At the rev-vdW-DF2 level, neutral v(Si) (site 9 of 9) in ordered Ge0.5Si4.5C (space group P1, #1) (24-atom cell, from the pure elements) (remark: doubtful: it includes the strain energy of another functional's geometry) shows a defect formation enthalpy ΔHf of 2.0 eV. According to DFT-PBE, neutral v(Y) in BiYO2Te (space group I4mm, #107) (25-atom cell, from the pure elements) (remark: doubtful: it includes the strain energy of another functional's geometry) has a defect formation enthalpy ΔHf of 8.9 eV.